Computed values

PBE0-D3(BJ) on r2SCAN+rVV10 geometries predicts that one H2O molecule in vitreous TiSi2O6 (at one cell's bottleneck, in a ring of 1 Ti, 5 Si and 6 O atoms, centred 1.7 Å from the nearest atom of the undisturbed glass, closest contact H to O 1.68 Å) (remark: not checked against measurements; a learned potential made the glass) has a bottleneck energy of the easiest permeation path through the glass, relative to the permeant in vacuum of 0.40 eV and a diffusion activation energy ED (maximum along the most favourable pathway through the glass, measured from the most stable site) of 1.05 eV. detailed balance with unit sticking on optB88-vdW//rev-vdW-DF2 predicts that H2/Ir(100) (remark: the same calculation in rev-vdW-DF2 missed its lab check on binding energies; some starts fell apart, so it may be short-lived) has a common logarithm of the desorption rate coefficient k_des in s⁻¹ at 200 °C of 11.5, a common logarithm of the desorption rate coefficient k_des in s⁻¹ at 300 °C of 11.5 and a common logarithm of the desorption rate coefficient k_des in s⁻¹ at 400 °C of 11.5. LDA predicts that antipolar orthorhombic (Pbca) HfO2 doped with 6.25 cat.% Mg, charge-compensated by oxygen vacancies on 3.12% of the O sites (εxx = εyy = 0% referred to the polar phase's (111) plane, this phase's own lowest-energy orientation, one SQS realization, Hf30Mg2O62) (remark: not checked against measurements) has an energy relative to the polar orthorhombic Pca2_1 film of -9.5 meV per formula unit. RPBE gives a single Ru adatom on Ta(110) with 0.25 ML Mg substituted into the top layer (remark: the same calculation in r2SCAN+rVV10 missed its lab check on metal adatoms; the adatom is metastable, as it's lower once it enters or rearranges the surface; the added element's arrangement is assumed) an adsorption energy relative to the free atom (negative = bound) of -6.462 eV. HSE06 on r2SCAN geometries gives a Ga atom (bonded to 6 O; 3.91 Å from the defect) at an O vacancy (charge 0; the missing O was bonded to 1 In, 2 Ga and 1 Zn; nearest metals Ga at 1.8 Å, In at 1.8 Å, Zn at 2.5 Å, Ga at 2.5 Å and Ga at 3.5 Å) in amorphous indium gallium zinc oxide with an atomic ratio of In:Ga:Zn = 3:2:1 (remark: such values missed their lab check; a learned potential made the glass) a ⁷¹Ga quadrupolar coupling constant C_Q of 16.1 MHz. RPBE//r2SCAN+rVV10 predicts that the etch step (*Si)CH3 + H(g) → *Si• + CH4(g) (H• breaking the last C-Si back bond, from the C side; once the site has reacted with 2 H2) on H-terminated 4H-SiC(000-1) (one H per surface C atom) (0.98 nm² supercell) (remark: not checked against measurements; on the hexagonally stacked one of this polytype's two terraces) has a binding energy of the reactant to the surface (negative if bound) of 0.06 eV. HSE06 gives the C_O–Y_Al center in sapphire (Al2O3) (charge 0, spin 1, about C1 symmetry, nucleus: O with 3 Al at 1.83 to 2.02 Å and 1 Y at 2.26 Å, 2.69 Å from the atom with the most spin) a ¹⁷O isotropic hyperfine coupling constant of -12.6 MHz, an anisotropic part b of the ¹⁷O hyperfine interaction (A∥ = a_iso + 2b) of -4.43 MHz, a CQ(¹⁷O) of 2.78 MHz, a η_EFG of 0.76, a Voronoi spin population of the atom of 0.052 electrons and an integrated s spin density inside the atomic PAW sphere of 0.003 electrons. scalar-relativistic r2SCAN gives a single gas-phase pair of neutral Re and Tl atoms (lowest state identified, spin-unrestricted SCF) a net number of unpaired electrons at 1 Å of 2, a net number of unpaired electrons at 1.1 Å of 2, a net number of unpaired electrons at 1.2 Å of 2, a net number of unpaired electrons at 1.3 Å of 2, a net number of unpaired electrons at 1.5 Å of 2 and a net number of unpaired electrons at 2 Å of 4. ωB97M-V/SMD//B3LYP-D4 with 12 explicit outer waters plus a DLPNO-CCSD(T) correction found without them gives the aqueous equilibrium [Pd(C2H8N2)(H2O)2]²⁺ ⇌ [Pd(C2H8N2)(OH)(H2O)]⁺ + H⁺ (ligand, in any protonation state: ethylenediamine) (remark: the same calculation in ωB97M-V/SMD missed its lab check; the method's mean absolute error on like measurements is 1.9 log units; a structure keeps a stray imaginary mode) a −log₁₀ Ka (T = 25 °C) of 5.0. r2SCAN predicts that substitutional Mn on the Co sublattice at the Σ5 (310)/[001] STGB in fluorite CoSi2 (solute on the Co site 0.2 Å away from the interface plane, boundary area of 0.89 nm² per solute atom) (remark: not checked against measurements) has a segregation energy E_seg (zero: solute substituting in bulk CoSi2, negative: bound) of -1.51 eV. PBE0-D3(BJ)/SMD//B3LYP-D4 gives acid hydrolysis of the W–O bond in the WO3 cluster model WO2(OH)-OWO2OH by aqueous H3O⁺ (extra explicit H2O: 6, etchant: 1 mol/L, reaction type: hydrolysis) (remark: this method missed its lab check; the metal has fewer neighbors than in many solids, so may react far more easily than its film; the metal may hold too few waters; ωB97M-V's barriers on metals are below measured ones; forms with a further bridge, which can be much lower, were left out) a Δ‡G at 25 °C (greatest increase from the reactants or any preceding local minimum) of 50.6 kJ/mol and a log10 of the reaction rate per bond in 1/s from the Eyring equation at 25 °C with 1 M etchant of 3.9. r2SCAN+rVV10 gives the band of the antisymmetric Pt-O stretch of O bonded to three Pt (2 modes per cell) at the reacting site after the step MoO2Cl2 → MoOCl2* + O* on pristine Pt(111) (1.1 nm² supercell) (remark: not checked against measurements; the product may have lower forms) an infrared intensity per cell for polarization perpendicular to the surface of 0.0 km/mol. LAK on r2SCAN geometries gives an O atom (bonded to 2 Ga and 1 Zn; 2.51 Å from the defect) at an O vacancy holding one H (charge -1; as H on metal; the missing O was bonded to 3 Ga; nearest metals Ga at 1.6 Å, Ga at 1.7 Å, Ga at 2.2 Å, Zn at 3.3 Å and Ga at 3.5 Å) in amorphous Ga-Zn mixed oxide with a molar Ga-to-Zn ratio of 2:1 (remark: such values missed their lab check; a learned potential made the glass; metals trap two of the electrons; the sign means little, as η is near 1) a ¹⁷O quadrupolar coupling constant C_Q of 4.92 MHz. r2SCAN ΔSCF on r2SCAN+rVV10 geometries predicts that an O atom (in C2H5OSi; bonded to C and Si) of the adsorbed product of the step O-H* + (O)2Si(OEt)2* → (O)3Si(OEt)* + EtOH (earlier: Si(OEt)4 binds at O-H and loses OEt as EtOH, then the grafted group loses OEt as EtOH to another O-H) on amorphous SiO2 surface with OH at an areal density of 4.1 nm⁻² (coverage 0.69 × 10¹⁴ cm⁻²) (remark: not checked against measurements; one small patch, and a learned potential made the glass; the surface is metastable, as it has a lower form; the product may have lower forms) has an O 1s core-level shift relative to O bonded to C and Si in gas-phase TEOS of 0.25 eV, an initial-state part of the O 1s shift (relative to O bonded to C and Si in gaseous Si(OEt)4) of 0.77 eV and a final-state (screening) part of the O 1s shift (relative to O bonded to C and Si in gaseous Si(OEt)4) of -0.52 eV. DLPNO-CCSD(T)/CBS//B3LYP-D4 plus ωB97M-V/SMD solvation gives the aqueous cleavage of the Si-Cl bond of Si(SiH3)3-Cl (a cluster model of silicon after a halogen's etch) by HF (2 further explicit waters, etchant at 1 mol/L, associative path) (remark: this method missed its lab check) a Δ‡G at 25 °C (greatest increase from the reactants or any preceding local minimum) of 76.0 kJ/mol and a log10 of the reaction rate per bond in 1/s from the Eyring equation at 25 °C with 1 M etchant of -0.5. RPBE on r2SCAN geometries predicts that Zr diffusion via vacancies in NbN (space group P-6m2) (on the Nb sublattice, in a pair with one Nb vacancy) (remark: the same calculation in r2SCAN missed its lab check) has a diffusion activation energy at constant vacancy concentration of 2.58 eV. r2SCAN+rVV10 gives a single Mo adatom on Al(111) with 0.25 ML Pb substituted into the top layer (remark: this method missed its lab check on metal adatoms; the adatom is metastable, as it's lower once it enters or rearranges the surface; functionals disagree on its spin; the added element's arrangement is assumed) an adsorption energy relative to the free atom (negative = bound) of -3.464 eV. r2SCAN predicts that the Si_La–v_La center in hexagonal La2O3 (charge -2, C1 but nearly Cs symmetry, local vibrational mode: the 5th highest of 5, mostly of atoms other than the defect's Si) (remark: its lab check passed, but had no case like this; may lie within the host's longitudinal optical band) has a harmonic wavenumber of 557 cm^-1. harmonic transition-state theory on r2SCAN+rVV10//rev-vdW-DF2 predicts that N2O(ads) → NO(ads) + N(ads) on Mo(110) at a CH2CHCHCH2 precoverage of 1.8 nm⁻² (1.12 nm² surface supercell) (remark: the same calculation in rev-vdW-DF2 missed its lab check on clean surfaces' barriers; the layer rearranges into a lower form than its reference; the layer has a lower arrangement that the search missed; the layer rearranges into a higher form than its reference, and a lower one may exist) has a log10 kb (s⁻¹ per site, unit coverages) at 300 °C of -13.5. rev-vdW-DF2 predicts that diffusion of oxygen in bulk copper (remark: the same calculation in r2SCAN missed its lab check) has an energy of substitutional O above the most favourable O configuration there of 0.25 eV and an interstitial O energy relative to the most stable O site there of 0.00 eV. HSE06 ΔSCF on r2SCAN geometries gives the Ca_Zr–Ti_Zr center in monoclinic ZrO2 (charge -2, atom: Ti with 7 O at 1.79 to 2.66 Å, part of the defect) (remark: such values missed their lab check, which had only other elements) a Ti 2p core-level binding energy shift relative to substitutional Ti on the Zr site in charge state 0 of -0.57 eV. PBEsol on HSE06 geometries predicts that a substitutional vanadium dopant in diamond (C) (charge -1, spin 1, about Td symmetry, nucleus: V with 12 C at 1.82 to 2.57 Å, part of the defect and with the most spin) has a Voronoi spin population of the atom of 1.528 electrons. HSE06 predicts that the S_N–Si_B center in BN (space group F-43m) (lowest-energy configuration for each charge state) (remark: not checked against measurements) has a lowest principal elastic dipole moment at charge 0 (positive sign: defect expands the lattice) of 30.5 eV, a middle principal value of the elastic dipole tensor Pij at q = 0 (positive = expands the crystal) of 47.7 eV and a highest principal component of the elastic dipole tensor, P_max (charge state 0, positive for expansion of the host) of 64.4 eV. RPBE gives a single Fe adatom on bare TaC(100) (remark: the same calculation in r2SCAN+rVV10 missed its lab check on barriers) a lowest hopping diffusion barrier of 0.320 eV. rev-vdW-DF2 predicts that atomic F adsorbed on Al-terminated D023-ZrAl3(110) (remark: this method missed its lab check on binding energies) has a harmonic ΔG_ads at 200 °C, 10 Pa of -4.76 eV, a harmonic ΔG_ads at 300 °C, 10 Pa of -4.55 eV and a harmonic ΔG_ads at 400 °C, 10 Pa of -4.34 eV. r2SCAN on HSE06 geometries predicts that Be on Al's site next to a vacancy of Al in wurtzite AlN (space group P63mc) (charge -1, spin 3/2, about Cs symmetry, nucleus: N with 3 Al at 1.85 to 1.86 Å, 3.47 Å from the atom with the most spin, mean of 2 alike) (remark: a state with opposed spins is lower; the ground state is unsure; in a test radical the isotropic part was over 25% off the all-electron value) has an isotropic hyperfine parameter A_iso of ¹⁴N of 14.4 MHz and a dipolar hyperfine coupling T of ¹⁴N (A∥ = A_iso + 2T) of 8.42 MHz. PBE0-D3(BJ)/SMD//B3LYP-D4 with no outer waters gives the aqueous conversion of [TaO(H2SiO4)(OH)3(H2O)]²⁻ (distorted octahedral, singlet, ligand bound by 1 O, protonated at O ×2) to [TaO(H2SiO4)(OH)3]²⁻ (octahedral, singlet, ligand bound by 2 O, protonated at O ×2) (balanced by liquid water; ligand, in any protonation state: silicate) (remark: not checked against measurements) a change in standard Gibbs free energy at 25 °C of 5.5 kJ/mol. r2SCAN ΔSCF gives an O atom (neighbours In at 2.05 Å (which has 4 O), In at 2.11 Å (5 O), In at 2.23 Å (5 O); 2.37 Å from the defect) at an O vacancy holding one H (charge -1; as H on metal; the missing O was bonded to 4 In; nearest metals In at 1.7 Å, In at 1.9 Å, In at 2.6 Å, In at 2.6 Å and In at 4.0 Å) in amorphous indium gallium zinc oxide with an atomic ratio of In:Ga:Zn = 10:1:1 (remark: not checked against measurements; a learned potential made the glass; it may ionize in a larger cell; metals trap two of the electrons, and in HSE06 such forms are almost never as stable as charge +1; without the cell's charged background, about 0.2 eV higher per unit of positive charge) an O 1s BE shift vs. mean O BE of the defect-free film of 0.02 eV. r2SCAN on HSE06 geometries predicts that a Hg_Sn center in tetragonal rutile SnO2 (charge +1, spin 1/2, about C2h symmetry, nucleus: O with 1 Hg at 2.05 Å and 2 Sn at 2.09 to 2.13 Å, 2.65 Å from the atom with the most spin, mean of 2 alike) has a Voronoi spin population of the atom of 0.043 electrons. r2SCAN gives an O atom (bonded to 1 Ga and 3 Zn; to 1 Ga and 2 Zn without the defect; 3.43 Å from the defect) at interstitial H (charge -1; as a hydroxyl; nearest metals In at 2.7 Å, Zn at 2.7 Å, Ga at 2.8 Å, Zn at 2.8 Å and Zn at 3.3 Å) in amorphous indium gallium zinc oxide with an atomic ratio of In:Ga:Zn = 5:1:6 (remark: such values missed their lab check; a learned potential made the glass; it may ionize in a larger cell; metals trap two of the electrons, and in HSE06 such forms are almost never as stable as charge +1; the sign means little, as η is near 1) a ¹⁷O quadrupolar coupling constant C_Q of -3.06 MHz and a quadrupolar asymmetry of 0.95. rev-vdW-DF2 predicts that Ta-for-Se substitution in a freestanding 2H-phase WSe2 monolayer (remark: a lower bound, as the guest's own compounds aren't counted; not checked against measurements) has a formation energy at q = 0 under tungsten-rich conditions with body-centered cubic tantalum as the Ta source of 4.09 eV and a formation energy at q = 0 under selenium-rich conditions with body-centered cubic tantalum as the Ta source of 4.83 eV. HISS gives interstitial O near the interface of SiO2 on Si0.5Ge0.5(001) strained to Si (0.1 Å into the Si0.5Ge0.5 from interface 1, bonded to 2 Si at charge 0, bonded to 2 Si at charge -2) (remark: one site in one model; its rebonding leaves an atom further out short of a bond; the same calculation in HSE06 missed its lab check) an effective correlation energy U for defect charge q = -1 of -2.77 eV.